DFT results

the (010) Sr₂GaSbP surface (space group P2₁/m) (6.6 Å thick) was studied in r2SCAN+SOC, where its density of states within about 0.2 eV of the Fermi level equals 0.371 states/eV per atom.

Within r²SCAN, the (11-20) BaCu surface (space group R-3m) (6.6 Å thick) is found to have a density of states within about 0.2 eV of the Fermi level of 0.714 states/eV per atom.

PtAg₃ (space group Pm-3m) was studied in HSE03, where its density of states within about 0.2 eV of the Fermi level equals 0.261 states/eV per atom and its mean Fermi velocity equals 10.94 10⁵ m/s.

MgSc₂Pt₂ (space group P4/mbm) was studied in r²SCAN (remark: doubtful), where its density of states within about 0.2 eV of the Fermi level equals 0.820 states/eV per atom.

the (010) WVO₄ surface (space group Pmn2₁) (9.4 Å thick) was studied in r2SCAN+rVV10, where its density of states within about 0.2 eV of the Fermi level equals 0.398 states/eV per atom, its spin polarisation near the Fermi level equals 78.89 % and its largest spin moment on one atom equals 1.800 μB.

the (101) Nb₄GaSb₂ surface (space group I4/mcm) (6.7 Å thick) was studied in HISS, where its density of states within about 0.2 eV of the Fermi level equals 0.547 states/eV per atom.

GaAlNAs (space group Pmn2₁) was studied in PBEsol+D3, where its density of states within about 0.2 eV of the Fermi level equals 0.066 states/eV per atom.

Within GGA-PBEsol, LaRhGe (space group C2/m) is found to have a density of states within about 0.2 eV of the Fermi level of 0.459 states/eV per atom, a shear modulus (Hill average) of 34.95 GPa, a Young's modulus (Hill average) of 91.75 GPa, a Poisson's ratio (Hill average) of 0.313, a longitudinal speed of sound in a polycrystal of 3.969 km/s and a transverse speed of sound in a polycrystal of 2.072 km/s.

MgYAl (space group P63/mmc) was studied in r2SCAN+SOC, where its density of states within about 0.2 eV of the Fermi level equals 0.294 states/eV per atom.

the (110) Heusler ScPd₂In surface (9.2 Å thick) was studied in r2SCAN+SOC, where its density of states within about 0.2 eV of the Fermi level equals 0.451 states/eV per atom.

Within vdW-DF-C09, the (110) Fe₃CoNi surface (space group P4mm) (6.9 Å thick) is found to have a density of states within about 0.2 eV of the Fermi level of 1.189 states/eV per atom, a spin polarisation near the Fermi level of -50.45 % and a largest spin moment on one atom of 2.968 μB.

Within optB88-vdW, the (110) TiSnS₂Se₂ surface (space group Imm2) (5.1 Å thick) is found to have a density of states within about 0.2 eV of the Fermi level of 0.269 states/eV per atom.